Compound, Symmetry, Case, Theory, Remark, Result
tetragonal Ta4N5, I4/m, Li_i, RPBE on r2SCAN geometries, not checked against measurements, solution energy (against bulk Li) -0.92 eV
sodium in place of an ruthenium atom in amorphous Ru80P20, -, arithmetic mean over sites, RPBE on r2SCAN geometries, not checked against measurements; a learned potential made the glass; only 2 sites gave a value; sites were chosen for an easy hop of the host's atom, binding energy to a neighbouring Ru vacancy (positive if they attract) 0.40 eV